At the r2SCAN meta-GGA level, PdBa2(102) (I41/amd, tetragonal) shows a work function of 2.37 eV. According to r2SCAN+rVV10, SiTeS (P21/c, monoclinic) has a bulk modulus of 14 GPa. At the G0W0@HSE06 with spin-orbit coupling level, ordered TiSe0.5S1.5 (P-3m1, trigonal) (start: HSE06) shows a margin of the class by G0W0 of 0.47 eV and an inversion energy by G0W0 (negative if inverted) of 0.47 eV. At the r2SCAN meta-GGA level, Al5Cu4Ni(40-1) (C2/m, monoclinic) (no spin) shows a surface energy of 1.65 J/m2. According to r2SCAN meta-GGA, BeGeP2 (Pna21, orthorhombic) has a lattice thermal conductivity in its best direction at 300 K by the Boltzmann equation in r2SCAN of 52.72 W/(m K) and a rise in the lattice thermal conductivity in r2SCAN at 300 K with one isotope of each element of 19.0 %. According to Boltzmann equation in PET-MAD, on a structure that the potential relaxed and DFT didn't, Be2BaP2 (P-3m1, trigonal) (temperature: 300, grain: 50) has a mean lattice thermal conductivity at 300 K by the Boltzmann equation in a learned potential of 10.71 W/(m K), a lattice thermal conductivity in its best direction at 300 K by the Boltzmann equation in a learned potential of 11.36 W/(m K), a lattice thermal conductivity in its worst direction at 300 K by the Boltzmann equation in a learned potential of 9.39 W/(m K), a ratio of the best direction's lattice thermal conductivity to the worst's at 300 K by the Boltzmann equation in a learned potential of 1.21, a mean lattice thermal conductivity with one isotope of each element at 300 K by the Boltzmann equation in a learned potential of 10.77 W/(m K) and a mean width of the phonons, as a share of their frequency, at 300 K by the Boltzmann equation in a learned potential of 1.34 %. At the r2SCAN+U level, MoZnO2 (P42/mmc, tetragonal) (temperature: 300) (remark: without scattering by spins) shows a lattice thermal conductivity in its best direction at 300 K by the Boltzmann equation in r2SCAN+U of 18.90 W/(m K), a mean lattice thermal conductivity with one isotope of each element at 300 K by the Boltzmann equation in r2SCAN+U of 20.13 W/(m K), a lattice thermal conductivity along a at 300 K by the Boltzmann equation in r2SCAN+U of 18.90 W/(m K), a lattice thermal conductivity along b at 300 K by the Boltzmann equation in r2SCAN+U of 18.90 W/(m K) and a lattice thermal conductivity along c at 300 K by the Boltzmann equation in r2SCAN+U of 18.61 W/(m K). According to r2SCAN, from the Fermi surface, Zn2LiGe (Fm-3m, cubic) has a mean plasma frequency of 8.07 eV.